[GGA-PBEsol] orthorhombic ZrRhPdAu [Pmmm], under uniaxial strain of +0.8% in the [010] direction: lowest optical phonon at the zone centre (negative if imaginary) = 121.6 cm⁻¹
[r²SCAN] monoclinic TaNb3BC3 [Cm]: density of states within about 0.4 eV of the Fermi level = 0.325 states/eV per atom, highest zone-centre vibration of the computed cell = 645.8 cm⁻¹
[LDA] MgLaAgIn [F-43m]: bulk modulus = 66 GPa
[HSE06] monoclinic PdB2O4 [C2/c], in the ZnB2O4 lattice (remark: doubtful): calculated smallest direct gap = 1.482 eV
[CHGNet 0.3.0 (machine-learned potential)] Al4AsS3 [I4/mmm], +3.6% uniaxial strain along [001], other dimensions held: energy relative to the unstrained cell = 8.285 meV/atom, uniaxial stress, positive in tension = 0.563 GPa
[optPBE-vdW] tetragonal Ba4Ge3O10 [I4/mmm], under uniaxial strain of -0.75% in the [110] direction: calculated band gap = 0.2 eV
[SevenNet-0 (machine-learned potential)] KSbF6 [R-3] (remark: without LO-TO splitting): highest zone-center phonon frequency = 607 cm-1
[PET-OMat-S (machine-learned potential)] tetragonal Hf2Co [I4/mcm]: shear modulus (Hill average) = 28.18 GPa, Young's modulus (Hill average) = 78.93 GPa, elastic constant C11 = 187.7 GPa, elastic constant C12 = 150.7 GPa, elastic constant C13 = 87.55 GPa, elastic constant C33 = 180.5 GPa